Simulation summary

Cd$_{3}$Hg$_{2}$S$_{3}$Se$_{2}$(100) surface in C2, no. 5, 9.4 Å slab by HSEsol → calculated direct band gap 2.167 eV
Mg2Al2Se5 in P-3m1, sheet, 1 layer by HSE06+D3 → calculated direct band gap 2.334 eV
Hf$_{2}$ZrSnS$_{8}$ in Pm, no. 6, nanosheet, 2L by HSE06+D3(BJ) → calculated direct band gap 2.264 eV
La4N2O3 in C2/m, (010) surface, 5.5 Å film by HSE06 → calculated direct band gap 1.810 eV
Sc2Te3 in R-3, (11-20) surface, 10.6 Å film by EV93 → calculated direct band gap 0.720 eV
Ga$_{2}$GeS(110) surface in I$\bar{4}$2d, no. 122, 11.9 Å slab by HSE06 → calculated direct band gap 1.629 eV
antifluorite Mg$_{2}$C by HISS → calculated direct band gap 2.866 eV
KNaNbOF$_{5}$ in P4/nmm, no. 129 by r2SCAN → calculated direct band gap 5.066 eV
In$_{2}$TeS$_{4}$(100) surface in I4/m, no. 87, 10.9 Å slab by r2SCAN → calculated direct band gap 1.846 eV
gamma-InSe in R3m, sheet, 3 layers by SCAN+rVV10 → calculated direct band gap 1.123 eV [experiment: bulk InSe (rhombohedral, R3m): smallest direct gap = 1.35 eV]
YAl3O6, (100) film, about 10 Å thick (on the ordered crystal's own axes), with Sc for the outermost Al by HISS → calculated direct band gap 2.714 eV
Ga3Al2P4Sb in Cm, (010) surface, 3.9 Å film by HSE06 → calculated direct band gap 2.613 eV
Al$_{3}$BN$_{2}$P$_{2}$(11$\bar{2}$0) surface in P3m1, no. 156, 8.2 Å slab by r2SCAN+D3(BJ)-ATM → calculated direct band gap 1.553 eV
Al<sub>3</sub>GaInP<sub>5</sub> in R3m, (11-20) facet, 5.9 Å film by LDA → calculated direct band gap 0.505 eV
Ga6Te3SeS2 in Cm, sheet, 2 layers by HSE12s → calculated direct band gap 2.242 eV
Sb$_{6}$STe$_{8}$ in Cm, no. 8, nanosheet, 2L by HSE06+D3 → calculated direct band gap 0.804 eV